Simulation summary

| Formula | Space group | System | Method | Remark | Result |
|---|---|---|---|---|---|
| hydroxylated monoclinic ZrO2(-111) with 4.5 bridging OH nm⁻² | - | HfCl4 adsorbed on a full inhibitor layer of butanethiol (bound by BuSH + OH* → C4H9S* + H2O; 3.0 per nm²), less one molecule per cell,, 1.33 nm² slab cell, gas phase at 10 Pa | transition-state theory on optB88-vdW//r2SCAN+rVV10 | not checked against measurements; with estimated vibrations | common logarithm of the fraction of sites occupied by the intact molecule at equilibrium at 250 °C, disregarding reactions 0.0 |
| Si2CN4 (silicon carbodiimide nitride) | Aea2, #41 | substitutional P on the Si site, chemical potentials referenced to the elemental phases | HSE06 hybrid DFT | not checked against measurements | midgap formation energy 2.80 eV; energetically most favorable charge state, Fermi level halfway between VBM and CBM 1 e; formation energy at the VBM for charge state +1 -0.11 eV; formation energy at the VBM for charge state -1 7.47 eV |
| non-crystalline SiOCN with 11 atom % H (represented by Si40O40N18C10H14) | - | reaction Si-N + H2O → Si-OH + H-N of one molecule with one Si-N bond, at one 1.75 Å Si–N bond selected for a low-energy product, attacked Si coordinated by 2 O and 2 N, leaving N by 3 Si at 125° and 126° to that bond | r2SCAN+rVV10 | barely checked against measurements; the glass is a bond-switching model; probably about 0.2 eV too low, to judge by coupled cluster on molecules | energy of the transition state with respect to the separated reactants (free molecule and glass) 1.03 eV; E_act with respect to the molecule's most favorable state next to the bond 1.71 eV |
| gas-phase dissociative electron attachment e⁻ + SiMe2(SMe) → SiMe2⁻ + SMe | - | - | PBE0-D3(BJ)//ωB97X-D3(BJ) | not checked against measurements | thermochemical threshold Eth(0 K) 2.32 eV |
| amorphous In-Ga-Zn oxide (In:Ga:Zn = 1:1:2) | - | O atom (bonded to 2 In and 1 Zn; to 2 In, 1 Ga and 1 Zn without the defect; 3.92 Å from the defect) at interstitial H (charge -1; as a hydroxyl; nearest metals Ga at 2.3 Å, Zn at 2.4 Å, Zn at 2.5 Å, Zn at 2.5 Å and In at 3.1 Å) | HSE06 on r2SCAN geometries | such values missed their lab check; a learned potential made the glass; it may ionize in a larger cell; metals trap two of the electrons, and in HSE06 such forms are almost never as stable as charge +1 | ¹⁷O quadrupolar coupling constant C_Q 4.69 MHz |
| a-In-Zn-O (cation ratio In:Zn = 2:1) | - | H atom (of a hydroxyl; nearest O at 0.979 and 2.04 Å; its O has In at 2.19 Å (which has 5 O), In at 2.25 Å (6 O), In at 2.42 Å (6 O)) at an O vacancy holding two H (charge +2; as one H on metal and a hydroxyl; the missing O was bonded to 4 In; nearest metals In at 2.1 Å, In at 2.2 Å, In at 2.7 Å, In at 3.1 Å and In at 3.5 Å) | HSE06 on r2SCAN geometries | such values missed their lab check, which had only other elements; a learned potential made the glass | ²H quadrupole coupling C_Q (eQV_zz/h) 0.256 MHz; asymmetry parameter of the nuclear quadrupole interaction 0.08 |
| SiO2 glass | - | reaction Si-O + HF → Si-F + H-O of one molecule with one Si-O bond, single reaction site picked for a low TS: breaking bond 1.63 Å, first shell of attacked Si 4 O, first shell of leaving O 2 Si, angle at leaving atom 125° | r2SCAN+rVV10 | barely checked against measurements; a learned potential made the glass; probably about 0.2 eV too low, to judge by coupled cluster on molecules | energy of the transition state with respect to the separated reactants (free molecule and glass) 0.44 eV; E_act with respect to the molecule's most favorable state next to the bond 0.90 eV |
| NCO⁻ + SeH fragmentation channel in DEA to gaseous SeH(NCO) | - | - | ωB97M-V//ωB97X-D3(BJ) | not checked against measurements | thermochemical threshold Eth(0 K) -1.05 eV |
| Nb2Se3 | P21/m, #11 | DFT-r2SCAN optimised structure, b0 < a0 < c0 | LAK + Boltzmann transport with a constant mean free path | not checked against measurements | orbital contribution to the transverse MR ratio (3-axis avg., B·λ = 100 T·nm) 3.2 %; orbital contribution to the transverse MR ratio (3-axis avg., B·λ = 1000 T·nm) 69 %; longitudinal orbital MR (three-axis average, field × mean free path = 100 T nm) 1.6 %; longitudinal orbital MR (three-axis average, field × mean free path = 1000 T nm) 27 % |
| anatase TiO2 | I41/amd | Ru on Ti's site | r2SCAN with HSE06 band edges | a charge may not be stable; a further charge may be stable | lowest stable net charge -2 e |
| wz-AlN:Mg,Hf with 16.7% Mg and 16.7% Hf as percentages of all cation sites | - | zero pressure, single Al32Mg8Hf8N48 SQS realization, uniform (no nucleation or domain walls) switching through the layered hexagonal structure | DFT-LDA | the same calculation in r2SCAN+rVV10 missed its lab check; real films switch at far lower fields | theoretical intrinsic coercivity from the steepest slope of the polarization-reversal path, forward 11.6 MV/cm; ideal coercive field from the steepest point of the switching energy profile, backward 11.3 MV/cm |
| InGaZnO4 (indium gallium zinc oxide) | P2/m, #10 | O vacancy next to a Zn vacancy, cation-ordered model, O sublattice site surrounded by 2 Ga + 2 Zn at 1.99 Å on average, spin moment 0 μB at charge +2 and 1 μB at charge +1, higher-energy local minimum at charge +2 | HSE06 hybrid DFT | may be a broken-symmetry spin state; one charge is never the lowest (negative U); the carrier changes its orbital on the way; from an extrapolated curve; such barriers missed their lab check, and real ones can be far lower | ΔEb for e⁻ capture (Marcus), initial charge state +2 0.46 eV; Marcus barrier for hole capture in charge state +1 0.16 eV |